We ran r2SCAN ΔSCF on a metal with a share of the trapped electrons at interstitial H (charge -1; with two electrons trapped on metals) in non-crystalline Ga-Zn oxide of metal composition Ga:Zn = 1:2 (remark: not checked against measurements; a learned potential made the glass; some sites may ionize in a larger cell; some sites include a lasting rearrangement of the glass; most sites are probably less stable than at charge +1) and found that its intersite spread in the chemical shift of the Ga 2p photoelectron binding energy (1σ, restricted to the 5 sites where that atom is Ga) is 0.24 eV and its intersite spread in the chemical shift of the Zn 2p photoelectron binding energy (1σ, restricted to the 9 sites where that atom is Zn) is 0.26 eV. When the nearest metal to an H on metal at interstitial H (charge -1) in amorphous InGaZnO4 with a low mass density of 4.75 g cm⁻³ is calculated with LAK ΔSCF on r2SCAN geometries (remark: not checked against measurements; a learned potential made the glass; some sites aren't minima in HSE06; some sites include a lasting rearrangement of the glass; most sites probably have a lower form), the intersite spread in the chemical shift of the Ga 2p photoelectron binding energy (1σ, restricted to the 15 sites where that atom is Ga) is 0.20 eV and the intersite spread in the chemical shift of the In 3d photoelectron binding energy (1σ, restricted to the 10 sites where that atom is In) is 0.36 eV.